Computed values

According to r2SCAN+rVV10, HCHO adsorbed on bare monoclinic HfO2(-111) (coverage 0.76 per nm², intact) (remark: a bond of the surface opens) has an adsorption energy (negative if bound) of -1.94 eV.

According to r²SCAN, an O atom (bonded to 3 In and 1 Ga; 3.11 Å from the defect) at interstitial H (charge -1; as H on metal; nearest metals In at 1.9 Å, In at 2.2 Å, In at 2.5 Å, In at 2.6 Å and Zn at 3.2 Å) in In-Ga-Zn oxide (amorphous, 4:1:1 metal atomic ratio) (remark: such values missed their lab check; a learned potential made the glass; usually not the lowest form at this charge; includes a lasting rearrangement of the glass) has a quadrupole coupling C_Q of ¹⁷O of -2.94 MHz and a field-gradient asymmetry η of 0.71.